Computed values

[PBE0-D3(BJ)//ωB97X-D3(BJ)] gas-phase electron-impact dissociative ionization e + Cr(CO)5(PF3) → Cr(CO)5⁺ + PF3 + 2e (remark: not checked against measurements; the double hybrid and the other functionals disagree; a ground state's spin is unsure): thermochemical threshold energy at 0 K = 9.77 eV
[HSE] sinoite (N2OSi2), B–P complex (B_Si–P_Si), lowest-energy structure taken separately for each charge (remark: the supercell may bias an open shell's anisotropy; its two charges lie on unlike sites or axes; a charge isn't stable at this strain; not checked against measurements): transition level above the valence band top at +2% biaxial strain in the (001) plane (+1/0) = -0.312 eV
[r2SCAN+rVV10] MoTe2 (2H polytype, P63/mmc) containing 5.4×10²⁰ Tc atoms per cm³ on 4.17% of its Mo lattice sites, bulk layered crystal, periodic array of neutral dopants, at the undoped r2SCAN+rVV10 lattice, site symmetry mm2 (remark: not checked against measurements; another form is close in energy, and other methods may prefer it): mean nearest-neighbor distance of Tc = 2.690 Å, shortest nearest-neighbor distance of Tc = 2.648 Å, longest nearest-neighbor distance of Tc = 2.711 Å, displacement of Tc from the lattice site = 0.19 Å, magnetic moment per dopant = 1 μB, mean nearest-neighbor distance of the replaced atom in the undoped host = 2.722 Å
[r2SCAN+rVV10//rev-vdW-DF2] solid Cu(C13H25N2)(C8H18Si2) (C13H25N2 has SMILES CC(=CC(C)=NCC(C)C)[N-]CC(C)C, C8H18Si2 has SMILES C[Si](C)(C)C#C[Si](C)(C)C), P-1 phase, molecular solid, 2 formula units in each primitive cell (remark: the same calculation in rev-vdW-DF2 missed its lab check on differences between like compounds; melting and decomposition are ignored; a very soft mode may overstate the entropy and pressure): log10 of the vapor pressure in Pa (100 °C) = -0.8
[r²SCAN] TaSi2 in P6222, S trapped at a vacancy of Ta, S next to 5 Si and 1 Ta, including the vacancy's formation, S taken from S2 gas, removed Ta referred to the pure element (remark: not checked against measurements): solution energy (without zero-point energy) = 4.17 eV, solution energy (with zero-point energy) = 4.20 eV
[r²SCAN] monoclinic HfO2, C–Sn complex (C_O–Sn_Hf), O site (3 × Hf, 2.04–2.14 Å), q = +2: Bader charge of O (one atom 5.4 Å from the defect's centre) = -1.33 e
[GGA-PBEsol] Sr4Ti3O10:Pb (Ruddlesden-Popper structure, 2 Pb in place of Sr per 2 f.u.), lowest-energy arrangement found, stress-free, space group P1, axes of the ideal Ruddlesden-Popper cell with a ≤ b (remark: not checked against measurements; functionals disagree on whether it's polar; the cell is polar, so this may be a frozen ferroelectric's response; includes local shifts around the defects): ionic polarization from formal charges = 1.4 μC/cm²
[ωB97X-D3(BJ)] metathesis reaction VCl4(g) + SiH3N(CH3)2(g) → V(N(CH3)2)Cl3(g) + SiH3Cl(g): reaction entropy at 298 K and 1 bar = 5.1 J/(mol K), zero-point contribution to the reaction enthalpy = -0.6 kJ/mol
[optB86b-vdW on r2SCAN geometries] Si3Ti5 in P63/mcm, Cd solute, element-rich limits at μ_i = μ_i(pure element) or where a vacancy formation energy reaches zero, other compounds neglected (remark: the same calculation in r2SCAN missed its lab check; this route is in doubt): equilibrium activation energy of diffusion by Ti vacancies, from its most stable site (Ti-rich) = 6.28 eV, equilibrium activation energy of diffusion by Ti vacancies, from its most stable site (Si-rich) = 4.01 eV
[HSE06 ΔSCF on r2SCAN+rVV10 geometries] α-cristobalite SiO2(101) with 4.9 single silanols per nm², C atom (in CH2Zn; bonded to 2 H and Zn) of the adsorbed product of the step O-ZnMe* + H → O-Zn(CH2)* + H2 (earlier: ZnMe2 binds at O-H and loses Me as CH4), coverage 0.61 per nm² (remark: not checked against measurements; the product may have lower forms; less sure, as electrons probably drifted into a level that the hole pulls down; about the mean of a spin-split line): core-level C 1s binding-energy shift (relative to C bonded to 3 H and Zn in gaseous ZnMe2) = 0.62 eV
[PBEsol on HSE06 geometries] wurtzite GaN in P63mc, Ir on Ga's site, charge -1, spin 3/2, about C3v symmetry, nucleus: Ga with 4 N at 1.95 Å, 5.25 Å from the atom with the most spin (remark: the isotropic part lacks core polarization): isotropic ⁶⁹Ga hyperfine coupling a = 10.5 MHz, axial ⁶⁹Ga hyperfine coupling b (A∥ = a + 2b) = 0.49 MHz
[r²SCAN] CaF2 in Fm-3m, O–vacancy complex (O_F–V_F), lowest-energy structure taken separately for each charge (remark: the supercell may bias an open shell's anisotropy; not checked against measurements): slope of the formation energy with tensile biaxial strain in the (001) plane (charge -1, Fermi level at the valence band top, minimum over orientations) = -55 meV/%, slope of the formation energy with tensile biaxial strain in the (001) plane (charge -1, Fermi level at the valence band top, maximum over orientations) = -43 meV/%, slope of the formation energy with tensile strain under uniaxial stress along [110] (charge -1, Fermi level at the valence band top, minimum over orientations) = -18 meV/%, slope of the formation energy with tensile strain under uniaxial stress along [110] (charge -1, Fermi level at the valence band top, maximum over orientations) = -12 meV/%
[r2SCAN on HSE06 geometries] α-Al2O3 in R-3c, Ca–Ge complex (Ca_Al–Ge_Al), charge -1, spin 1/2, about C3 symmetry, nucleus: Ge with 6 O at 2.02 to 2.05 Å, part of the defect and with the most spin (remark: this charge is never the stable one): quadrupole coupling eQVzz/h of ⁷³Ge = 6.94 MHz, net spin on the atom (in its Voronoi cell) = 0.401 electrons
[RPBE] one Al atom adsorbed on the Co(0001) slab with an applied equibiaxial tensile strain of 1.5%: distance to the nearest Co atom (at its lowest site) = 2.42 Å, height above the clean surface's outermost atom (at its lowest site) = 1.91 Å, Bader charge (at its lowest site) = 0.80 e, magnitude of its Hirshfeld spin moment (at its lowest site) = 0.04 μB, energy in the hcp hollow less that in the fcc hollow = 0.029 eV
[PBEsol ΔSCF on HSE06 geometries] SiO2 on the polar faces of GaN, O atom (bonded to 3 Ga at 1.96 to 2.03 Å; 0.1 Å from the defect's centre; 1.3 Å into the GaN from the interface at the Ga face (0001) of GaN) at an N vacancy (charge +1; 1.3 Å into the GaN from the interface at the Ga face (0001) of GaN) in a stack (remark: atoms' shifts narrowly missed their lab check; one small model of the interface; atoms move off their sites): core-level O 1s binding-energy shift (relative to the same atom without the defect) = 1.66 eV, initial-state part of the O 1s shift (relative to the same atom without the defect) = 2.87 eV, final-state (screening) part of the O 1s shift (relative to the same atom without the defect) = -1.21 eV
[r2SCAN-D4//ωB97X-D3(BJ)] gaseous Mg(EtCp)(OH), name: (ethylcyclopentadienyl)(hydroxo)magnesium (remark: not checked against measurements): vertical ionization energy = 8.22 eV, adiabatic ionization energy = 7.97 eV
[HSE] an N dangling bond (backed by two Si and one Ga) near the interface of Si3N4 on the polar faces of GaN, 1.3 Å into the amorphous Si3N4 from interface 1, the Ga face, (0001), of GaN against Si3N4 (remark: one site in one model; the glass itself may hold the carrier; the carrier is trapped on other atoms nearby; involves a charge at which the stack's own anions bond to each other; this method missed its lab check; includes rebonding): mass-weighted displacement ΔQ between the charge states (+1/0) = 4.6 amu^½ Å
[r2SCAN ΔSCF on r2SCAN+rVV10 geometries] (111)-oriented bixbyite Y2O3 with a bare surface, Cl atom (in Cl3Hf; bonded to Hf) of reacted HfCl4 (split into Cl3Hf (on O and Y) and Cl (on Y)), adsorption density 0.52 nm⁻² (remark: not checked against measurements; other products may be lower): core-level Cl 2p3/2 binding-energy shift (relative to Cl bonded to Hf in gaseous HfCl4) = -3.53 eV, initial-state part of the Cl 2p3/2 shift (relative to Cl bonded to Hf in gaseous HfCl4) = -2.56 eV, final-state (screening) part of the Cl 2p3/2 shift (relative to Cl bonded to Hf in gaseous HfCl4) = -0.97 eV
[HSE06 ΔSCF on r2SCAN geometries] bixbyite In2O3 in Ia-3, Mo on In's site next to a vacancy of In, charge 0, on the In site with 6 O at 2.18 Å and the In site with 6 O at 2.13 to 2.23 Å, atom: O with 1 Mo at 1.78 Å and 1 In at 2.29 Å, 1.8 Å from the defect (remark: such values missed their lab check): core-level O 1s binding-energy shift (relative to the perfect crystal) = 1.04 eV
[RPBE] Sn_Au at the Σ7 (321)[-111] STGB in fcc Au, boundary area 0.32 nm² per tin atom, laterally clamped tension normal to the boundary at 0 K, bicrystal with 44 sites, least width 5.1 Å, boundary spacing 12 Å, clean bicrystal length as gauge length, tension counted positive: normal stress (at 0% strain) = -1.4 GPa, normal stress (at 3% strain) = 2.2 GPa, normal stress (at 6% strain) = 4.2 GPa, normal stress (at 9% strain) = 5.5 GPa, normal stress (at 9.75% strain) = 5.0 GPa, normal stress (at 10.5% strain) = 5.1 GPa
[HSE06 on r2SCAN geometries] underdense amorphous InGaZnO4 of density 5.24 g/cm³, O atom (bonded to 2 In and 1 Ga; 3.76 Å from the defect) at an O vacancy with one H 4.2 Å away (charge -1; as H on metal; the missing O was bonded to 2 In and 1 Zn; the metals nearest to the vacant site are In at 1.6 Å, In at 1.8 Å, Zn at 2.2 Å, Zn at 2.6 Å and In at 3.4 Å) (remark: such values missed their lab check; a learned potential made the glass; metals trap two of the electrons, and in HSE06 such forms are almost never as stable as charge +1): quadrupole coupling C_Q of ¹⁷O = 6.78 MHz
[HSE] beta-Ga2O3 in C2/m, F on O's site next to Fe on Ga's site, charge +1, spin 5/2, on the O site with 3 Ga at a mean 1.91 Å and the Ga site with 6 O at a mean 2.00 Å, about C1 symmetry, nucleus: F with 2 Ga at 1.92 to 2.20 Å and 1 Fe at 2.19 Å, part of the defect, 2.19 Å from the atom with the most spin: net spin on the atom (in its Voronoi cell) = 0.038 electrons, net s spin on the atom (in its PAW sphere) = 0.002 electrons, net p spin on the atom (in its PAW sphere) = 0.027 electrons
[harmonic transition-state theory on r2SCAN+rVV10//rev-vdW-DF2] the reaction cyclo[C(CHO)CHCHCHCH]* + O* → cyclo[C(CO)CHCHCHCH]* + OH* on Rh(100) (remark: the same calculation in rev-vdW-DF2 missed its lab check on barriers): log10 of the forward rate constant in s⁻¹ (200 °C, per site at unit coverages) = 2.9, log10 of the forward rate constant in s⁻¹ (300 °C, per site at unit coverages) = 4.5, log10 of the forward rate constant in s⁻¹ (400 °C, per site at unit coverages) = 5.7, log10 of the backward rate constant in s⁻¹ (300 °C, per site at unit coverages) = 5.3
[r2SCAN on HSE06 geometries] AlN, Li–Zn complex (Li_Al–Zn_Al), charge 0, spin 3/2, about Cs symmetry, nucleus: N with 3 Al at 1.89 to 1.92 Å and 1 Li at 2.13 Å, with the most spin, mean of 2 alike: quadrupole coupling eQVzz/h of ¹⁴N = 5.08 MHz, net spin on the atom (in its Voronoi cell) = 0.685 electrons